Calculated properties

When tetragonal Sc2Ni2SnTe (P-4m2) is calculated with HSE06, the magnetic moment is 0.00 Bohr magnetons per atom.

When monoclinic SrSnO2 (Pc) is calculated with r²SCAN, the average volume per atom is 17.4 A^3/atom.